First-principles data

1. indium yttrium silicide (In2YSi2) (space group I4/mmm): DFT-PBEsol softest optical mode frequency at q = 0 (negative if unstable) -28.98 cm-1
2. Au-Ag-Bi-In compound Au2AgBi3In2 (space group C222): DFT-PBEsol softest optical mode frequency at q = 0 (negative if unstable) -28.38 cm-1